Compound	System	Functional	TS bond distance H-O, shorter of the two bonds formed in the reaction [Å]	TS bond distance H-O, longer of the two bonds formed in the reaction [Å]	d(Si–O) at the TS (bond formed) [Å]	Transition-state interatomic distance of the O–H bond broken in the reaction, smaller of two values [Å]	R(O-H) in the transition-state geometry, longer of the two bonds broken [Å]	TS bond length of the Si–O bond that is cleaved [Å]
α-cristobalite SiO2(101) with 4.9 single silanols per nm²	reaction O-H* + SiPh(OMe)3 → O-SiPh(OMe)2* + MeOH (first ligand exchange), 1.63 nm² cell	r2SCAN+rVV10	1.22	1.27	1.70	1.14	1.18	1.83